Within PBEsol, the (0001) facet of Zr$_2$HfS$_6$ [P$\bar{3}$m1] (film thickness 8.7 Å) is found to have a CBM depth below vacuum of 4.79 eV.

A 2D sheet of SnHfS$_2$Se$_2$ [P2/m] (thickness 1 layer) was studied in r2SCAN+D3(BJ), where its CBM depth below vacuum equals 6.16 eV.

Experimentally, TiO2 (rutile, P42/mnm) has an electron affinity of 3.9 eV (approximate). Within r2SCAN, the (100) facet of rutile (TiO$_2$) (film thickness 4.6 Å) is found to have a CBM depth below vacuum of 4.69 eV.

Within TPSS, a 2D sheet of Sn$_2$S$_3$Se [C2/m] (2-layer) is found to have a CBM depth below vacuum of 5.19 eV.